| Formula | Space group | Theory | Remark | ω_max(Γ) [cm⁻¹] |
|---|---|---|---|---|
| Co6Cu2FeNi | Amm2 | EAM (force field) | without LO-TO splitting | 306 |